formula & space group & functional & result \\
\hline
Fe2Rh3Si & C2/m & DFT-r2SCAN & mean atomic volume 13.0 Å3/atom \\
MgBeB4C4 & Cm & r²SCAN+rVV10 & incompressibility 165 GPa \\
SrGe4 & P-3m1 & r²SCAN+rVV10 & formation energy -0.33 eV atom⁻¹ \\
Zr2SiSe6 & P21/c & r²SCAN+rVV10 & calculated density 4.88 g/cm³; energy relative to competing phases 5 meV per atom \\
KCuMoS4 & I-4 & DFT-HSE06 & calculated energy band gap 1.88 eV \\
half-Heusler ZrPtPb & - & DFT-HSE06 & calculated Eg^dir 2.04 eV; calculated band gap including spin-orbit coupling 0.97 eV \\
Rb2KZrSeClF4 & I4mm & DFT-r2SCAN & calculated density 3.23 g/cm³; energy relative to competing phases 19 meV per atom; cohesive energy of the solid 4.50 eV atom⁻¹ \\
LiTi2Co2Rh4Sn3 & P-3m1 & DFT-r2SCAN & formation energy -0.58 eV atom⁻¹ \\
BeV3N4 & P6_3mc & DFT-r2SCAN & modulus of rigidity 206 GPa; E 505 GPa \\
BaPdSc2O6 & P312 & DFT-r2SCAN & magnetization M 0.00 μ_B/atom \\
CaCu3Al2Os2O12 & Pn-3 & r²SCAN+U & incompressibility 231 GPa \\
Y2Ti3N6 & C2/m & DFT-r2SCAN & formation energy -1.71 eV atom⁻¹ \\